Computed values

Within PET-OMAD-S+D3(BJ) (machine-learned potential), rhombohedral KNbO3 (space group R3m) (+1% uniaxial strain parallel to [1-100]) (remark: doubtful: the cells may differ in a second way, such as a distortion that only some of them made, so their differences needn't come from the stated change) is found to have a strain energy of -0.011 meV atom⁻¹ and an axial stress under uniaxial loading (tensile positive) of 1.092 GPa.
Within r²SCAN, tetragonal Cs2Li2SeTe (space group P4mm) (remark: doubtful) is found to have an effective mass of electrons of 0.76 mₑ.
trigonal AlGeO3 (space group P-31m) was studied in r²SCAN, where its cell parameter a equals 4.823 Å, its c equals 5.787 Å, its density equals 4.205 g/cm³, its average nearest-neighbor distance ⟨d_NN⟩ equals 1.808 Å, its minimum distance from Ge to its nearest neighbors equals 1.787 Å and its d_max from Ge to its first coordination shell equals 1.787 Å.
orthorhombic RbBa2TaO5 (space group Immm) was studied in r²SCAN (remark: without LO-TO splitting), where its maximum zone-center phonon frequency (no LO-TO splitting) equals 682 1/cm.